DFT results

Calculations on Fe2MoN3 (P6_3/mmc, #194) with r²SCAN yield a maximum local moment m_max of 3.26 μ_B, a Js of 0.00 T, a magnitude of the spin polarisation of the Fermi-level density of states of 0.00 % and a FM stabilisation energy against the most favourable competing order of -83 meV per magnetic atom. With r²SCAN, we obtain for PdGa2S4 (P2/c) a maximum local moment m_max of 0.80 μ_B, a Js of 0.00 T and a FM stabilisation energy against the most favourable competing order of -84 meV per magnetic atom.